Relaxed structures from a DFT study of the etch step (*O)2Si(OH)2 + H2O(g) + H2O(g) → (*O)Si(OH)3 + *OH + H2O(g) (H2O breaking the Si-O back bond, with a second H2O as the proton's relay; once the site has reacted with 1 H2O) on amorphous SiO2 with 1.4 free OH per nm²

They can include metastable forms, forms that only their symmetry keeps from distorting, and reference structures, such as a clean host or a free molecule. Many lattices were held, and may come from another functional. Learned potentials proposed many of the starting structures, and made any amorphous part.

A slab (10 H, 59 O and 29 Si atoms), relaxed in r2SCAN+rVV10 with the first 34 atoms held:
98
Lattice="12.0481 0 0 -0.1842 12.0409 0 0 0 22.5" pbc="T T F"
H 6.495 8.504 6
H 1.397 2.37 6.221
H 5.891 4.253 6.189
H 11.44 11.547 6.236
O 0.269 11.591 6.618
O 0.771 2.226 6.933
O 8.161 3.645 7.092
H 10.633 4.226 7.212
Si 6.606 3.958 7.436
Si 6.571 8.685 7.449
Si 0.771 0.764 7.654
O 7.192 10.182 7.744
H 2.94 4.14 7.884
Si 9.444 3.98 8.027
O 5.941 2.668 8.148
O 7.549 7.546 8.092
O 5.076 8.57 8.086
O 2.237 0.405 8.21
O 6.488 5.182 8.481
O 9.145 0.083 8.704
O 11.695 0.874 8.784
O 9.067 5.368 8.81
O 3.884 10.753 8.875
O 9.703 2.679 8.951
Si 7.654 6.183 8.968
Si 7.948 10.878 9.001
Si 3.326 0.06 9.347
Si 10.2 1.178 9.301
Si 4.285 9.267 9.312
O 8.806 9.659 9.647
O 2.968 8.441 9.835
O 6.863 11.426 10.101
O 5.329 9.28 10.562
O 2.308 11.819 10.685
Si 2.984 4.272 9.356
O 3.023 5.872 9.466
O 4.478 1.142 9.637
Si 5.351 2.489 9.648
O 4.364 3.706 10.01
O 1.761 3.608 10.216
O 7.347 6.44 10.53
Si 2.865 7.014 10.569
O 6.569 2.47 10.732
O 10.318 1.065 10.893
Si 9.206 9.507 11.225
O 1.424 6.78 11.273
O 4.162 7.016 11.561
O 10.651 10.106 11.577
O 9.034 3.177 11.694
O 9.056 7.985 11.716
Si 7.063 11.502 11.691
O 11.754 3.121 11.821
Si 1.326 3.297 11.766
Si 5.02 8.364 11.908
Si 10.393 2.273 11.985
Si 7.595 2.493 11.972
Si 7.743 7.067 11.96
O 8.093 10.339 12.054
Si 2.032 0.274 12.173
O 7.994 0.864 12.249
O 2.063 1.917 12.248
O 6.454 7.911 12.516
O 0.313 11.894 12.491
O 5.73 11.506 12.583
O 1.716 4.607 12.681
Si 1.205 6.172 12.77
O 4.086 9.225 12.887
Si 11.319 10.727 12.935
O 8.123 5.944 13.042
O 6.948 3.033 13.342
O 2.839 11.594 13.252
O 10.217 1.584 13.413
O 11.759 6.19 13.395
O 0.187 9.526 13.533
O 1.962 7.313 13.672
O 10.094 11.264 13.903
Si 9.108 0.436 14.003
Si 3.531 10.294 13.965
Si 6 11.667 14.223
Si 1.198 8.585 14.399
O 7.608 11.419 14.384
Si 8.686 5.722 14.546
O 5.856 1.115 14.748
H 9.19 3.396 14.715
Si 6.95 2.304 14.833
O 9.464 4.326 14.761
O 4.841 10.719 14.849
O 9.794 6.841 14.935
O 2.415 9.547 14.892
O 8.449 1.643 15
Si 11.394 6.553 14.974
H 6.752 6.481 15.431
O 0.203 7.858 15.459
O 7.419 5.804 15.581
H 11.264 4.577 15.897
O 6.562 3.298 16.007
H 6.82 4.239 15.978
O 11.816 5.363 15.978

A slab (10 H, 59 O and 29 Si atoms), relaxed in r2SCAN+rVV10 with the first 34 atoms held:
98
Lattice="12.0481 0 0 -0.1842 12.0409 0 0 0 22.5" pbc="T T F"
H 6.495 8.504 6
H 1.397 2.37 6.221
H 5.891 4.253 6.189
H 11.44 11.547 6.236
O 0.269 11.591 6.618
O 0.771 2.226 6.933
O 8.161 3.645 7.092
H 10.633 4.226 7.212
Si 6.606 3.958 7.436
Si 6.571 8.685 7.449
Si 0.771 0.764 7.654
O 7.192 10.182 7.744
H 2.94 4.14 7.884
Si 9.444 3.98 8.027
O 5.941 2.668 8.148
O 7.549 7.546 8.092
O 5.076 8.57 8.086
O 2.237 0.405 8.21
O 6.488 5.182 8.481
O 9.145 0.083 8.704
O 11.695 0.874 8.784
O 9.067 5.368 8.81
O 3.884 10.753 8.875
O 9.703 2.679 8.951
Si 7.654 6.183 8.968
Si 7.948 10.878 9.001
Si 3.326 0.06 9.347
Si 10.2 1.178 9.301
Si 4.285 9.267 9.312
O 8.806 9.659 9.647
O 2.968 8.441 9.835
O 6.863 11.426 10.101
O 5.329 9.28 10.562
O 2.308 11.819 10.685
Si 2.937 4.269 9.358
O 2.956 5.868 9.486
O 4.486 1.15 9.655
Si 5.344 2.52 9.661
O 4.32 3.714 9.997
O 1.72 3.588 10.226
O 7.359 6.447 10.531
Si 2.859 7.021 10.585
O 6.532 2.654 10.782
O 10.328 1.022 10.883
Si 9.232 9.535 11.227
O 1.436 6.807 11.336
O 4.174 7.018 11.553
O 10.679 10.105 11.636
O 9.069 8.01 11.71
Si 7.079 11.53 11.681
O 9.083 3.171 11.758
Si 1.323 3.263 11.786
O 11.758 3.036 11.903
Si 7.748 7.106 11.949
Si 5.027 8.37 11.907
Si 10.39 2.184 12.002
Si 7.598 2.512 11.994
O 8.148 10.398 12.046
O 7.919 0.916 12.095
Si 2.068 0.256 12.191
O 2.093 1.9 12.261
O 6.47 7.953 12.502
O 0.359 11.861 12.546
O 5.778 11.474 12.625
O 1.706 4.583 12.69
Si 1.231 6.153 12.815
O 4.098 9.22 12.899
Si 11.403 10.662 12.992
O 8.125 6.004 13.054
O 2.89 11.591 13.266
O 10.181 1.429 13.395
O 7.142 2.982 13.47
O 11.785 6.19 13.45
O 0.294 9.444 13.506
O 2.028 7.242 13.747
H 9.364 3.853 13.86
Si 3.589 10.297 13.987
O 10.262 11.155 14.096
Si 9.265 0.295 14.219
Si 6.091 11.648 14.247
Si 1.286 8.545 14.436
O 7.709 11.342 14.361
Si 8.695 5.845 14.555
O 9.384 4.374 14.671
O 6.053 1.086 14.839
O 2.481 9.536 14.922
O 4.901 10.725 14.871
Si 7.203 2.239 14.958
Si 11.412 6.584 15.016
O 9.819 6.943 14.971
O 8.632 1.459 15.226
O 0.264 7.858 15.505
O 7.463 5.917 15.623
H 11.214 4.585 15.908
O 11.748 5.378 16.035
O 6.82 3.242 16.132
H 6.999 4.193 16.055
H 7.466 6.618 16.279

A slab (10 H, 59 O and 29 Si atoms), relaxed in r2SCAN+rVV10 with the first 34 atoms held:
98
Lattice="12.0481 0 0 -0.1842 12.0409 0 0 0 22.5" pbc="T T F"
H 6.495 8.504 6
H 1.397 2.37 6.221
H 5.891 4.253 6.189
H 11.44 11.547 6.236
O 0.269 11.591 6.618
O 0.771 2.226 6.933
O 8.161 3.645 7.092
H 10.633 4.226 7.212
Si 6.606 3.958 7.436
Si 6.571 8.685 7.449
Si 0.771 0.764 7.654
O 7.192 10.182 7.744
H 2.94 4.14 7.884
Si 9.444 3.98 8.027
O 5.941 2.668 8.148
O 7.549 7.546 8.092
O 5.076 8.57 8.086
O 2.237 0.405 8.21
O 6.488 5.182 8.481
O 9.145 0.083 8.704
O 11.695 0.874 8.784
O 9.067 5.368 8.81
O 3.884 10.753 8.875
O 9.703 2.679 8.951
Si 7.654 6.183 8.968
Si 7.948 10.878 9.001
Si 3.326 0.06 9.347
Si 10.2 1.178 9.301
Si 4.285 9.267 9.312
O 8.806 9.659 9.647
O 2.968 8.441 9.835
O 6.863 11.426 10.101
O 5.329 9.28 10.562
O 2.308 11.819 10.685
Si 2.93 4.264 9.357
O 2.954 5.865 9.482
O 4.483 1.149 9.652
Si 5.342 2.52 9.66
O 4.312 3.71 9.996
O 1.711 3.59 10.228
O 7.353 6.452 10.528
Si 2.864 7.019 10.578
O 6.52 2.652 10.781
O 10.336 1.039 10.883
Si 9.226 9.535 11.228
O 1.442 6.812 11.333
O 4.178 7.015 11.549
O 10.675 10.101 11.642
O 9.06 3.168 11.71
O 9.067 8.009 11.716
Si 7.076 11.536 11.682
Si 1.308 3.258 11.785
O 11.747 3.049 11.915
Si 7.755 7.091 11.949
Si 5.034 8.366 11.904
Si 10.363 2.209 12.007
Si 7.592 2.521 11.992
O 8.14 10.395 12.045
O 7.908 0.919 12.099
Si 2.067 0.253 12.191
O 2.082 1.897 12.263
O 6.469 7.93 12.514
O 5.776 11.466 12.629
O 0.366 11.844 12.555
O 1.712 4.578 12.692
Si 1.241 6.147 12.801
O 4.106 9.207 12.906
O 8.131 5.978 13.041
Si 11.396 10.659 12.997
O 2.894 11.586 13.263
O 10.179 1.406 13.379
O 11.792 6.189 13.433
O 7.101 2.979 13.457
O 0.283 9.427 13.508
O 2.034 7.225 13.755
Si 3.598 10.297 13.983
O 10.267 11.145 14.11
Si 9.268 0.294 14.215
Si 6.098 11.651 14.249
Si 1.29 8.54 14.425
O 7.714 11.337 14.359
Si 8.662 5.791 14.553
O 9.266 4.299 14.698
O 6.066 1.084 14.848
Si 7.218 2.249 14.941
O 9.803 6.894 14.942
O 2.484 9.528 14.916
O 4.905 10.723 14.874
Si 11.391 6.592 14.976
O 8.639 1.456 15.228
H 9.965 4.146 15.347
H 6.746 6.598 15.45
O 0.269 7.836 15.5
O 7.406 5.914 15.592
H 6.968 4.189 16.04
O 11.604 5.314 15.968
O 6.819 3.235 16.133
H 0.353 5.27 16.502

A slab (10 H, 59 O and 29 Si atoms), relaxed in r2SCAN+rVV10 with the first 34 atoms held:
98
Lattice="12.0481 0 0 -0.1842 12.0409 0 0 0 25" pbc="T T F"
H 6.495 8.504 6
H 1.397 2.37 6.221
H 5.891 4.253 6.189
H 11.44 11.547 6.235
O 0.269 11.591 6.618
O 0.771 2.226 6.933
O 8.161 3.645 7.092
H 10.633 4.226 7.212
Si 6.606 3.958 7.436
Si 6.571 8.685 7.449
Si 0.771 0.764 7.654
O 7.192 10.182 7.744
H 2.94 4.14 7.884
Si 9.444 3.98 8.027
O 5.941 2.668 8.148
O 7.549 7.546 8.092
O 5.076 8.57 8.086
O 2.237 0.405 8.21
O 6.488 5.182 8.481
O 9.145 0.083 8.704
O 11.695 0.874 8.784
O 9.067 5.368 8.81
O 3.884 10.753 8.875
O 9.703 2.679 8.951
Si 7.654 6.183 8.968
Si 7.948 10.878 9.001
Si 3.326 0.06 9.347
Si 10.2 1.178 9.301
Si 4.285 9.267 9.312
O 8.806 9.659 9.647
O 2.968 8.441 9.835
O 6.863 11.426 10.101
O 5.329 9.28 10.562
O 2.308 11.819 10.685
Si 2.931 4.264 9.358
O 2.952 5.865 9.484
O 4.483 1.149 9.652
Si 5.342 2.52 9.66
O 4.313 3.711 9.995
O 1.712 3.588 10.228
O 7.353 6.451 10.529
Si 2.864 7.02 10.579
O 6.52 2.648 10.78
O 10.335 1.04 10.884
Si 9.225 9.533 11.228
O 1.441 6.813 11.335
O 4.177 7.014 11.55
O 10.674 10.1 11.642
O 9.058 3.168 11.711
O 9.067 8.007 11.715
Si 7.076 11.535 11.682
Si 1.308 3.258 11.785
O 11.746 3.051 11.916
Si 7.754 7.09 11.95
Si 5.033 8.365 11.904
Si 10.363 2.211 12.009
Si 7.591 2.519 11.992
O 8.139 10.393 12.045
O 7.908 0.917 12.102
Si 2.066 0.252 12.191
O 2.08 1.896 12.264
O 6.469 7.931 12.513
O 5.774 11.465 12.628
O 0.365 11.843 12.554
O 1.712 4.579 12.691
Si 1.24 6.147 12.803
O 4.104 9.207 12.905
O 8.129 5.979 13.044
Si 11.395 10.658 12.998
O 2.892 11.586 13.264
O 10.18 1.407 13.38
O 11.792 6.187 13.435
O 7.097 2.979 13.456
O 0.282 9.427 13.51
O 2.032 7.227 13.755
Si 3.596 10.296 13.983
O 10.264 11.145 14.109
Si 9.266 0.295 14.214
Si 6.096 11.649 14.248
Si 1.289 8.54 14.427
O 7.712 11.336 14.358
Si 8.662 5.79 14.556
O 9.266 4.297 14.699
O 6.063 1.083 14.844
Si 7.214 2.249 14.94
O 9.804 6.891 14.944
O 2.484 9.527 14.917
O 4.904 10.721 14.872
Si 11.392 6.59 14.979
O 8.635 1.456 15.225
H 9.966 4.145 15.347
H 6.744 6.591 15.451
O 0.27 7.834 15.503
O 7.407 5.912 15.597
H 6.97 4.186 16.045
O 11.604 5.314 15.974
O 6.814 3.232 16.132
H 0.348 5.274 16.514

A slab (14 H, 61 O and 29 Si atoms), relaxed in r2SCAN+rVV10 with the first 34 atoms held:
104
Lattice="12.0481 0 0 -0.1842 12.0409 0 0 0 25" pbc="T T F"
H 6.495 8.504 6
H 1.397 2.37 6.221
H 5.891 4.253 6.189
H 11.44 11.547 6.235
O 0.269 11.591 6.618
O 0.771 2.226 6.933
O 8.161 3.645 7.092
H 10.633 4.226 7.212
Si 6.606 3.958 7.436
Si 6.571 8.685 7.449
Si 0.771 0.764 7.654
O 7.192 10.182 7.744
H 2.94 4.14 7.884
Si 9.444 3.98 8.027
O 5.941 2.668 8.148
O 7.549 7.546 8.092
O 5.076 8.57 8.086
O 2.237 0.405 8.21
O 6.488 5.182 8.481
O 9.145 0.083 8.704
O 11.695 0.874 8.784
O 9.067 5.368 8.81
O 3.884 10.753 8.875
O 9.703 2.679 8.951
Si 7.654 6.183 8.968
Si 7.948 10.878 9.001
Si 3.326 0.06 9.347
Si 10.2 1.178 9.301
Si 4.285 9.267 9.312
O 8.806 9.659 9.647
O 2.968 8.441 9.835
O 6.863 11.426 10.101
O 5.329 9.28 10.562
O 2.308 11.819 10.685
Si 2.994 4.269 9.355
O 3.033 5.87 9.459
O 4.477 1.142 9.637
Si 5.355 2.485 9.648
O 4.374 3.705 10.012
O 1.773 3.602 10.213
O 7.353 6.439 10.532
Si 2.865 7.011 10.562
O 6.574 2.445 10.732
O 10.317 1.068 10.893
Si 9.2 9.498 11.225
O 1.42 6.772 11.256
O 4.16 7.012 11.556
O 10.643 10.106 11.572
O 9.029 3.173 11.688
O 9.055 7.981 11.726
Si 7.06 11.495 11.692
O 11.756 3.129 11.803
Si 1.33 3.296 11.761
Si 5.022 8.357 11.902
Si 10.396 2.283 11.979
Si 7.593 2.492 11.977
Si 7.744 7.054 11.973
O 8.082 10.327 12.056
Si 2.026 0.27 12.172
O 8.006 0.853 12.269
O 2.056 1.913 12.251
O 6.453 7.909 12.511
O 0.307 11.888 12.491
O 5.723 11.512 12.576
O 1.721 4.606 12.673
Si 1.199 6.167 12.754
O 4.096 9.206 12.904
Si 11.307 10.728 12.931
O 8.123 5.939 13.053
O 2.833 11.582 13.245
O 6.931 3.027 13.337
O 10.233 1.586 13.405
O 11.751 6.179 13.371
O 0.158 9.525 13.548
O 1.946 7.318 13.653
O 10.064 11.261 13.886
Si 9.096 0.459 13.967
Si 3.517 10.285 13.965
Si 5.979 11.671 14.219
Si 1.178 8.575 14.398
O 7.594 11.415 14.379
O 9.532 4.285 14.638
Si 8.678 5.658 14.559
O 5.844 1.115 14.741
H 9.231 3.367 14.731
Si 6.934 2.308 14.835
O 4.829 10.715 14.845
O 9.797 6.799 14.943
O 2.398 9.538 14.886
O 8.439 1.641 14.976
Si 11.401 6.511 14.958
H 5.364 7.838 15.028
H 8.238 9.828 15.142
O 0.187 7.831 15.448
H 8.903 8.461 15.501
O 7.468 5.67 15.615
H 6.787 6.429 15.662
O 8.166 9.05 15.717
H 11.326 4.515 15.84
O 5.905 7.663 15.804
H 6.644 8.324 15.775
O 11.852 5.318 15.94
O 6.558 3.282 16.018
H 6.852 4.227 15.994

A slab (14 H, 61 O and 29 Si atoms), relaxed in r2SCAN+rVV10 with the first 34 atoms held:
104
Lattice="12.0481 0 0 -0.1842 12.0409 0 0 0 25" pbc="T T F"
H 6.495 8.504 6
H 1.397 2.37 6.221
H 5.891 4.253 6.189
H 11.44 11.547 6.235
O 0.269 11.591 6.618
O 0.771 2.226 6.933
O 8.161 3.645 7.092
H 10.633 4.226 7.212
Si 6.606 3.958 7.436
Si 6.571 8.685 7.449
Si 0.771 0.764 7.654
O 7.192 10.182 7.744
H 2.94 4.14 7.884
Si 9.444 3.98 8.027
O 5.941 2.668 8.148
O 7.549 7.546 8.092
O 5.076 8.57 8.086
O 2.237 0.405 8.21
O 6.488 5.182 8.481
O 9.145 0.083 8.704
O 11.695 0.874 8.784
O 9.067 5.368 8.81
O 3.884 10.753 8.875
O 9.703 2.679 8.951
Si 7.654 6.183 8.968
Si 7.948 10.878 9.001
Si 3.326 0.06 9.347
Si 10.2 1.178 9.301
Si 4.285 9.267 9.312
O 8.806 9.659 9.647
O 2.968 8.441 9.835
O 6.863 11.426 10.101
O 5.329 9.28 10.562
O 2.308 11.819 10.685
Si 2.994 4.263 9.357
O 3.045 5.864 9.458
O 4.481 1.139 9.639
Si 5.36 2.483 9.65
O 4.373 3.699 10.016
O 1.77 3.593 10.212
O 7.365 6.42 10.543
Si 2.875 7.007 10.558
O 6.585 2.454 10.729
O 10.314 1.052 10.89
O 1.431 6.767 11.247
Si 9.201 9.494 11.221
O 4.167 7.011 11.557
O 10.644 10.107 11.575
O 9.046 3.161 11.71
O 9.057 7.976 11.706
Si 7.059 11.489 11.693
O 11.762 3.095 11.823
Si 1.333 3.28 11.763
Si 5.014 8.368 11.902
Si 10.4 2.251 11.993
Si 7.603 2.484 11.977
Si 7.741 7.062 11.982
O 8.096 10.333 12.054
Si 2.029 0.264 12.176
O 7.995 0.847 12.268
O 2.07 1.904 12.254
O 6.45 7.944 12.496
O 0.306 11.886 12.492
O 5.724 11.494 12.583
O 1.73 4.594 12.666
Si 1.194 6.149 12.736
O 4.063 9.214 12.882
Si 11.32 10.715 12.927
O 8.044 6.023 13.156
O 6.941 3.011 13.337
O 11.734 6.17 13.296
O 2.818 11.572 13.263
O 10.23 1.524 13.402
O 0.169 9.514 13.543
O 1.945 7.28 13.657
O 10.083 11.217 13.936
Si 9.09 0.431 13.996
Si 3.506 10.268 13.971
Si 5.991 11.652 14.224
H 5.981 5.825 14.321
Si 1.17 8.534 14.389
O 7.601 11.37 14.383
O 9.725 7 14.738
O 5.878 1.103 14.754
Si 6.993 2.29 14.826
Si 8.195 6.237 14.814
Si 11.244 6.523 14.837
O 4.824 10.702 14.848
O 2.389 9.503 14.89
O 8.453 1.586 15.021
O 6.522 5.764 15.115
H 9.539 10.074 15.271
O 0.133 7.786 15.399
O 7.686 7.823 15.46
H 6.401 4.271 15.666
H 8.397 8.585 15.727
O 8.794 5.033 15.776
O 11.496 5.271 15.818
H 6.793 7.889 15.816
O 6.648 3.344 15.974
H 10.646 4.844 16.029
O 9.404 9.492 16.048
H 8.168 4.363 16.093
H 10.209 8.952 16.083

A slab (14 H, 61 O and 29 Si atoms), relaxed in r2SCAN+rVV10 with the first 34 atoms held:
104
Lattice="12.0481 0 0 -0.1842 12.0409 0 0 0 25" pbc="T T F"
H 6.495 8.504 6
H 1.397 2.37 6.221
H 5.891 4.253 6.189
H 11.44 11.547 6.235
O 0.269 11.591 6.618
O 0.771 2.226 6.933
O 8.161 3.645 7.092
H 10.633 4.226 7.212
Si 6.606 3.958 7.436
Si 6.571 8.685 7.449
Si 0.771 0.764 7.654
O 7.192 10.182 7.744
H 2.94 4.14 7.884
Si 9.444 3.98 8.027
O 5.941 2.668 8.148
O 7.549 7.546 8.092
O 5.076 8.57 8.086
O 2.237 0.405 8.21
O 6.488 5.182 8.481
O 9.145 0.083 8.704
O 11.695 0.874 8.784
O 9.067 5.368 8.81
O 3.884 10.753 8.875
O 9.703 2.679 8.951
Si 7.654 6.183 8.968
Si 7.948 10.878 9.001
Si 3.326 0.06 9.347
Si 10.2 1.178 9.301
Si 4.285 9.267 9.312
O 8.806 9.659 9.647
O 2.968 8.441 9.835
O 6.863 11.426 10.101
O 5.329 9.28 10.562
O 2.308 11.819 10.685
Si 2.971 4.266 9.356
O 3.013 5.866 9.462
O 4.48 1.144 9.642
Si 5.35 2.497 9.652
O 4.353 3.707 10.009
O 1.753 3.591 10.218
O 7.381 6.418 10.547
Si 2.861 7.011 10.564
O 6.554 2.52 10.754
O 10.312 1.041 10.888
Si 9.222 9.51 11.221
O 1.416 6.773 11.259
O 4.164 7.008 11.552
O 10.669 10.103 11.6
O 9.046 3.161 11.712
O 9.073 7.99 11.7
Si 7.072 11.5 11.688
O 11.752 3.074 11.836
Si 1.319 3.274 11.769
Si 5.015 8.364 11.898
Si 10.384 2.235 11.991
Si 7.597 2.489 11.984
Si 7.755 7.083 11.976
O 8.132 10.364 12.051
Si 2.05 0.26 12.185
O 7.957 0.869 12.221
O 2.072 1.903 12.259
O 6.458 7.95 12.478
O 0.337 11.863 12.521
O 5.748 11.457 12.596
O 1.694 4.594 12.674
Si 1.179 6.156 12.749
O 4.071 9.207 12.884
Si 11.359 10.686 12.957
O 8.079 6.06 13.168
O 11.72 6.2 13.34
O 2.854 11.576 13.265
O 10.217 1.491 13.394
O 7.004 3 13.391
O 0.194 9.472 13.565
O 1.972 7.267 13.656
Si 3.537 10.268 13.976
O 10.154 11.2 13.998
Si 9.156 0.385 14.072
H 5.904 5.39 14.071
Si 6.032 11.624 14.227
Si 1.218 8.519 14.416
O 7.649 11.352 14.379
O 5.937 1.075 14.766
Si 7.892 6.249 14.807
O 9.748 7.182 14.816
Si 7.066 2.245 14.865
O 6.305 5.571 14.927
Si 11.272 6.569 14.888
O 2.426 9.503 14.9
O 4.858 10.688 14.856
O 8.519 1.538 15.096
H 9.679 8.096 15.316
H 9.682 10.05 15.342
O 7.444 7.735 15.393
O 0.23 7.748 15.45
H 6.492 7.747 15.534
H 6.337 4.15 15.697
O 8.671 5.167 15.764
O 11.36 5.273 15.826
O 6.728 3.288 16.032
H 10.464 4.95 16.035
H 8.516 9.261 15.982
O 9.481 9.372 16.011
H 8.119 4.427 16.075

A slab (14 H, 61 O and 29 Si atoms), relaxed in r2SCAN+rVV10 with the first 34 atoms held:
104
Lattice="12.0481 0 0 -0.1842 12.0409 0 0 0 25" pbc="T T F"
H 6.495 8.504 6
H 1.397 2.37 6.221
H 5.891 4.253 6.189
H 11.44 11.547 6.235
O 0.269 11.591 6.618
O 0.771 2.226 6.933
O 8.161 3.645 7.092
H 10.633 4.226 7.212
Si 6.606 3.958 7.436
Si 6.571 8.685 7.449
Si 0.771 0.764 7.654
O 7.192 10.182 7.744
H 2.94 4.14 7.884
Si 9.444 3.98 8.027
O 5.941 2.668 8.148
O 7.549 7.546 8.092
O 5.076 8.57 8.086
O 2.237 0.405 8.21
O 6.488 5.182 8.481
O 9.145 0.083 8.704
O 11.695 0.874 8.784
O 9.067 5.368 8.81
O 3.884 10.753 8.875
O 9.703 2.679 8.951
Si 7.654 6.183 8.968
Si 7.948 10.878 9.001
Si 3.326 0.06 9.347
Si 10.2 1.178 9.301
Si 4.285 9.267 9.312
O 8.806 9.659 9.647
O 2.968 8.441 9.835
O 6.863 11.426 10.101
O 5.329 9.28 10.562
O 2.308 11.819 10.685
Si 2.929 4.269 9.36
O 2.944 5.868 9.482
O 4.485 1.151 9.653
Si 5.338 2.523 9.66
O 4.318 3.719 9.998
O 1.72 3.584 10.233
O 7.339 6.434 10.534
Si 2.843 7.019 10.586
O 6.511 2.645 10.802
O 10.315 1.023 10.884
Si 9.25 9.498 11.225
O 1.426 6.807 11.337
O 4.174 7.009 11.541
O 10.708 10.034 11.649
O 9.06 3.153 11.729
O 9.042 7.974 11.688
Si 7.1 11.507 11.674
Si 1.306 3.268 11.793
O 11.743 3.037 11.894
Si 5 8.374 11.889
Si 10.375 2.195 12.003
Si 7.597 2.502 11.995
Si 7.714 7.096 11.959
O 8.2 10.409 12.044
O 7.889 0.901 12.137
Si 2.067 0.251 12.196
O 2.073 1.896 12.269
O 6.45 8.004 12.488
O 0.368 11.823 12.546
O 5.806 11.385 12.621
O 1.676 4.59 12.696
Si 1.209 6.17 12.83
O 4.065 9.216 12.879
Si 11.436 10.603 13
O 7.91 6.012 13.132
O 2.909 11.6 13.275
O 10.187 1.396 13.377
O 7.129 2.964 13.487
O 11.774 6.259 13.456
O 0.357 9.423 13.528
O 2.079 7.231 13.729
H 5.727 4.674 13.883
Si 3.59 10.289 13.986
O 10.285 11.116 14.097
Si 9.307 0.262 14.198
Si 6.115 11.57 14.231
O 7.74 11.288 14.391
Si 1.348 8.513 14.464
O 5.862 5.249 14.644
O 9.917 7.688 14.596
Si 7.31 6.033 14.655
O 6.055 1.02 14.786
H 6.305 7.997 14.825
Si 7.22 2.143 14.926
Si 11.244 6.836 14.926
O 2.525 9.527 14.949
O 4.936 10.652 14.864
O 8.649 1.418 15.218
O 7 7.507 15.276
H 9.603 8.329 15.288
O 0.378 7.816 15.547
O 8.35 5.31 15.669
H 8.468 9.979 15.725
H 6.153 3.747 15.985
H 10.111 5.349 16.003
O 11.044 5.622 15.959
H 7.996 4.506 16.094
O 6.886 3.132 16.162
H 8.073 8.698 16.427
O 8.804 9.333 16.364

A slab (14 H, 61 O and 29 Si atoms), relaxed in r2SCAN+rVV10 with the first 34 atoms held:
104
Lattice="12.0481 0 0 -0.1842 12.0409 0 0 0 25" pbc="T T F"
H 6.495 8.504 6
H 1.397 2.37 6.221
H 5.891 4.253 6.189
H 11.44 11.547 6.235
O 0.269 11.591 6.618
O 0.771 2.226 6.933
O 8.161 3.645 7.092
H 10.633 4.226 7.212
Si 6.606 3.958 7.436
Si 6.571 8.685 7.449
Si 0.771 0.764 7.654
O 7.192 10.182 7.744
H 2.94 4.14 7.884
Si 9.444 3.98 8.027
O 5.941 2.668 8.148
O 7.549 7.546 8.092
O 5.076 8.57 8.086
O 2.237 0.405 8.21
O 6.488 5.182 8.481
O 9.145 0.083 8.704
O 11.695 0.874 8.784
O 9.067 5.368 8.81
O 3.884 10.753 8.875
O 9.703 2.679 8.951
Si 7.654 6.183 8.968
Si 7.948 10.878 9.001
Si 3.326 0.06 9.347
Si 10.2 1.178 9.301
Si 4.285 9.267 9.312
O 8.806 9.659 9.647
O 2.968 8.441 9.835
O 6.863 11.426 10.101
O 5.329 9.28 10.562
O 2.308 11.819 10.685
Si 2.935 4.292 9.341
O 2.986 5.888 9.479
O 4.481 1.152 9.655
Si 5.33 2.528 9.661
O 4.297 3.714 9.987
O 1.694 3.639 10.184
O 7.351 6.445 10.529
Si 2.871 7.029 10.586
O 6.462 2.693 10.829
O 10.355 1.094 10.885
Si 9.212 9.499 11.221
O 1.436 6.819 11.315
O 4.163 7.04 11.581
O 10.632 10.135 11.64
O 9.001 3.203 11.739
Si 1.294 3.319 11.736
O 9.082 7.971 11.716
Si 7.084 11.491 11.713
O 11.722 3.177 11.826
O 7.936 0.901 11.94
Si 10.366 2.312 11.948
Si 5.027 8.392 11.927
Si 7.565 2.464 11.99
Si 7.749 7.069 11.96
O 8.105 10.303 12.043
Si 2.038 0.308 12.148
O 2.042 1.947 12.211
O 0.329 11.91 12.45
O 6.467 7.923 12.513
O 1.727 4.601 12.671
Si 1.233 6.16 12.785
O 5.894 11.361 12.799
O 4.097 9.256 12.917
Si 11.442 10.696 12.932
O 8.138 5.943 13.04
O 2.808 11.631 13.233
O 10.289 1.548 13.358
O 11.776 6.185 13.395
O 0.298 9.441 13.401
O 7.103 2.765 13.532
O 2.006 7.238 13.747
Si 3.517 10.359 13.966
Si 9.469 0.448 14.227
O 10.451 11.255 14.16
O 7.969 11.584 14.186
Si 1.251 8.556 14.383
Si 8.696 5.684 14.538
Si 6.243 11.363 14.456
O 9.602 4.338 14.616
H 9.346 3.425 14.815
O 9.804 6.852 14.926
O 2.405 9.563 14.886
O 4.685 10.864 14.92
Si 7.263 2.05 15.006
Si 11.418 6.559 14.957
H 9.653 9.923 15.105
O 6.273 0.803 15.188
O 8.845 1.617 15.296
O 6.803 9.932 15.301
O 0.175 7.902 15.428
H 9.341 8.402 15.431
H 7.89 9.611 15.454
O 7.509 5.825 15.615
O 9.102 9.331 15.661
H 6.105 9.393 15.69
H 11.335 4.586 15.865
H 7.068 4.992 15.857
O 11.837 5.399 15.999
O 6.861 3.221 16.073
H 6.646 2.922 16.961
